Simulation summary

When a Si vacancy with added 2 H near the interface of SiO2 on Si(001) (model 3) (3.4 Å from interface 1 on the Si side) is calculated with TASK (remark: one site in one model; shallow levels aren't counted), the energetically favored charge state with EF at the VBM of silicon is 0.00 e and the thermodynamically stable charge state for EF at the Si CBM is -1 e.
When an O vacancy with added H near the interface of Si4O5N2 on Si(001) (0.3 Å into the amorphous Si4O5N2 from interface 1) is calculated with TASK (remark: one site in one model; shallow levels aren't counted; its depth differs with its charge), the energetically favored charge state with EF at the VBM of silicon is 1 e and the thermodynamically stable charge state for EF at the Si CBM is -1 e.
When N-vacancy defect near the interface between Si3N4 and Si(001) (distance to interface 1 = 3.7 Å, in a-Si3N4, Si coordination number 3) is calculated with TASK (remark: one site in one model; shallow levels aren't counted), the energetically favored charge state with EF at the VBM of silicon is 1 e and the thermodynamically stable charge state for EF at the Si CBM is -1 e.
We ran r2SCAN on V_O near the interfaces of a Hf0.5Zr0.5O2/SiO2 bilayer on Si(001) (3.7 Å into the amorphous Hf0.5Zr0.5O2 from interface 3, the second interface of SiO2 with Hf0.5Zr0.5O2, at a site bonded to 2 Hf + 1 Zr) (remark: one site in one model; shallow levels aren't counted; a lower structure may be missing) and found that its energetically favored charge state with EF at the VBM of silicon is 2 e and its thermodynamically stable charge state for EF at the Si CBM is 0.00 e.
We ran HSE06 on a silicon dangling bond with two silicon back bonds and one oxygen back bond near the interface of aluminum-doped HfO2 on SiO2/Si(001) (0.6 Å below the upper SiO2/Si(001) interface (interface 1), in the Si) (remark: one site in one model; shallow levels aren't counted) and found that its energetically favored charge state with EF at the VBM of silicon is 1 e and its thermodynamically stable charge state for EF at the Si CBM is 0.00 e.
We ran TASK on substitutional B on a threefold-coordinated Si site with three Si neighbors near the HfO2/Si(001) interface (0.6 Å below the upper HfO2/Si(001) interface (interface 1), in the Si) (remark: one site in one model; shallow levels aren't counted) and found that its energetically favored charge state with EF at the VBM of silicon is 0.00 e and its thermodynamically stable charge state for EF at the Si CBM is -1 e.